Computed values

We ran transition-state theory on optB88-vdW//r2SCAN+rVV10 on the reaction ZrCp(NMe2)3 → Zr(C5H5)(NMe2)2* + NMe2* (ZrCp(NMe2)3 = (cyclopentadienyl)tris(dimethylamido)zirconium) at a full inhibitor layer of aniline (bound by aniline → C6H6N* + ½ H2; 4.5 per nm²) on clean TiN (100) facet (supercell area 1.78 nm², p_gas = 10 Pa) (remark: not checked against measurements; from a constrained structure, not a true saddle; its electronic state is in doubt; the final products' energy is unknown; the inhibitors move aside, over an unknown barrier; with estimated vibrations) and found that its lg(r_net / s⁻¹) per site, competing pathways excluded, T = 150 °C is -56.7, its lg(r_net / s⁻¹) per site, competing pathways excluded, T = 250 °C is -47.2 and its lg(r_net / s⁻¹) per site, competing pathways excluded, T = 350 °C is -40.7.

When the reaction O-H* + MoO2Cl2 → O-MoO2Cl* + HCl at a full inhibitor layer of octylphosphonic acid (bound by OctPO3H2 + OH* → PC8H18O3* + H2O; 4.1 per nm²), less one molecule per cell, on amorphous SiO2 with 4.1×10¹⁴ OH/cm² (supercell area 1.45 nm², p_gas = 10 Pa) is calculated with transition-state theory on r2SCAN+rVV10 (remark: not checked against measurements; from a constrained structure, not a true saddle; one patch of a glass that a learned potential made; the reference layer relaxed to a lower form; the separated products may be too high; the slab has a lower form; the top may be a constrained point on the way into the layer; with estimated vibrations), the lg(r_net / s⁻¹) per site, competing pathways excluded, T = 250 °C is 1.5, the lg(r_net / s⁻¹) per site, competing pathways excluded, T = 400 °C is 1.0 and the lg(r_net / s⁻¹) per site, competing pathways excluded, T = 550 °C is 0.8.

When the reaction Hf(NMe2)4 → HfC8H24N4(H)* (in which the surface's O-H bond parts, with what it took from the surface in brackets; Hf(NMe2)4 = tetrakis(dimethylamido)hafnium) at a full inhibitor layer of (dimethylamino)dimethyl(3,3,3-trifluoropropyl)silane (bound by SiMe2(C2H4CF3)(NMe2) + H* → SiC5H10F3* + C2H7N; 1.7 per nm²), less one molecule per cell, on amorphous HfO2 with 6.7×10¹⁴ OH/cm² (supercell area 1.19 nm², p_gas = 10 Pa) is calculated with transition-state theory on optB88-vdW//r2SCAN+rVV10 (remark: not checked against measurements; a product has no bond to the surface, and might desorb; one patch of a glass that a learned potential made; the product can fall back, so it assumes a further step that takes 1 s; with estimated vibrations), the lg(r_net / s⁻¹) per site, competing pathways excluded, T = 150 °C is -7.1, the lg(r_net / s⁻¹) per site, competing pathways excluded, T = 250 °C is -7.8 and the lg(r_net / s⁻¹) per site, competing pathways excluded, T = 350 °C is -9.9.

When the reaction Ru(tmm)(CO)3 → Ru(tmm)(CO)2* + CO* (Ru(tmm)(CO)3 = tricarbonyl(trimethylenemethane)ruthenium) at a full inhibitor layer of butanethiol (bound by BuSH → C4H9S* + ½ H2; 5.9 per nm²), less one molecule per cell, on bare copper(100) (supercell area 1.01 nm², p_gas = 10 Pa) is calculated with transition-state theory on r2SCAN+rVV10 (remark: not checked against measurements; a product has no bond to the surface, and might desorb; the product can fall back, so it assumes a further step that takes 1 s; the reference layer relaxed to a lower form; with estimated vibrations), the lg(r_net / s⁻¹) per site, competing pathways excluded, T = 150 °C is -29.4, the lg(r_net / s⁻¹) per site, competing pathways excluded, T = 250 °C is -26.3 and the lg(r_net / s⁻¹) per site, competing pathways excluded, T = 350 °C is -24.1.